| formula | symmetry | case | method | remark | result |
|---|---|---|---|---|---|
| SrGeTeO$_{6}$ | No. 149 | aluminum-on-germanium substitution | HSE06 hybrid DFT | further charges may be stable | ε(-1/0) − E$_{v}$ 1.22 eV; E$_{c}$ − ε(-1/0) 3.91 eV |
| zinc-blende SiGe | F-43m | C on Si's site next to P on Ge's site, an ordered alloy | HSE06 hybrid DFT | C_Si–P_Ge(+1) can rearrange into a lower defect; C_Si–P_Ge(0) can rearrange into a lower defect | ε(0/+1) − E$_{v}$ 0.61 eV; E$_{c}$ − ε(0/+1) 0.49 eV |
| SrTeO3 | P21/c | (001) surface, ending in O over Sr, from the bulk band edges | r2SCAN meta-GGA | - | ionisation energy 5.34 eV |
| MgCa$_{2}$BaSi$_{2}$O$_{8}$ | No. 147 | nitrogen-on-oxygen substitution, site 6g at 0.12 0.35 0.68 | r2SCAN with HSE06 band edges | - | luminescence band width at room temperature for capture of an electron by the defect with charge 0 0.76 eV |
| Ta$_{5}$HfC$_{4}$ | No. 12 | (1 0 0) face, outermost layer Ta$_{2}$C, subsurface HfTaC$_{2}$ | r2SCAN meta-GGA | - | azimuthally averaged tensile surface stress 2.6 N/m |
| HfSiO4 | I41/amd | vacancy of Hf next to a vacancy of O | PBE0 | the host may rearrange around v_Hf–v_O(+3); v_Hf–v_O(+3) may not be converged; the host may rearrange around v_Hf–v_O(+2) | ε(+2/+3) − E$_{v}$ 0.90 eV |
| BeCu$_{2}$SiS$_{4}$ | No. 121 | (1 0 2) face, outermost layer BeCu2SiS4, subsurface BeCu2SiS4 | r2SCAN meta-GGA | - | outward displacement of the outermost Be atoms relative to the slab centre -0.44 Å; outward displacement of the outermost Si atoms relative to the slab centre -0.71 Å; outward displacement of the outermost Cu atoms relative to the slab centre -0.43 Å |
| CuSrSb | No. 194 | carbon-on-antimony substitution | r2SCAN+rVV10 with HSE06 band edges | - | ε(-1/0) − E$_{v}$ 0.01 eV; E$_{c}$ − ε(-1/0) 0.40 eV |
| SnCdCu$_{2}$SeS$_{3}$ | No. 8 | - | r2SCAN meta-GGA | - | calculated VBM–CBM gap 0.23 eV |
| SnZnAg$_{2}$S$_{4}$ | No. 82 | tin-on-zinc antisite | r2SCAN with HSE06 band edges | further charges may be stable | ε(+1/+2) − E$_{v}$ 0.90 eV; E$_{c}$ − ε(+1/+2) 0.73 eV; ε(0/+1) − E$_{v}$ 1.02 eV; E$_{c}$ − ε(0/+1) 0.61 eV |
| BaAu2O4 | I41/a | (101) surface, ending in half a plane of Au over Ba, from the bulk band edges | r2SCAN meta-GGA | - | E$_{vac}$ − E$_{CBM}$ 2.67 eV |
| Nb$_{2}$ScO$_{6}$ | No. 14 | (1 0 0) face, outermost layer O, subsurface Nb | r2SCAN meta-GGA | - | azimuthally averaged tensile surface stress -1.1 N/m |
| Zr$_{3}$O$_{3}$N$_{2}$ | No. 8 | native nitrogen interstitial | HSE06 hybrid DFT | further charges may be stable | ε(+1/+3) − E$_{v}$ 1.34 eV; E$_{c}$ − ε(+1/+3) 2.54 eV; ε(0/+1) − E$_{v}$ 1.41 eV; E$_{c}$ − ε(0/+1) 2.47 eV; ε(-1/0) − E$_{v}$ 1.84 eV; E$_{c}$ − ε(-1/0) 2.04 eV |
| Pd$_{3}$Rb$_{2}$Se$_{4}$ | No. 70 | native rubidium interstitial, in the growth that favours it most | r2SCAN+rVV10 with HSE06 band edges | further charges may be stable | formation energy with the Fermi level at midgap 2.44 eV |
| AuCu3-type In$_{3}$Sc | - | neutral scandium-site vacancy, Sc-rich | r2SCAN meta-GGA | - | defect formation energy (no ionic relaxation) 1.70 eV; ΔM$_{net}$ 0.0 μB |
| Ga7AlO12 | P-1 | Pm on Ga's site, site 2i at 0.28 0.04 0.04 | r2SCAN with HSE06 band edges | 4f levels left out | ε(0/+1) − E$_{v}$ 0.83 eV; E$_{c}$ − ε(0/+1) 3.55 eV |